First-principles data

TiN(111) slab capped by a complete O plane in place of the next N plane, with one O–H bond per three capping O atoms, surface O atom (bonded to 3 Ti, and to Zr of the adsorbate; 0.1 Å above the adsorbate-free surface's top heavy atom) beside intact adsorbed ZrCl4, θ = 1.08 nm⁻² by r²SCAN+rVV10 (remark: an idealized termination) => min. O-Ti bond distance 2.13 Å, length of the longest oxygen–titanium bond 2.14 Å, oxygen–zirconium bond distance to the adsorbate 2.04 Å
fluorinated anatase TiO2(101), with 5.2 terminal F and 5.2 bridging F per nm², surface O atom (bonded to 3 Ti; 2.5 Å below the surface's top heavy atom; one of 6 alike) by r²SCAN+rVV10 => min. O-Ti bond distance 1.93 Å, length of the longest oxygen–titanium bond 1.97 Å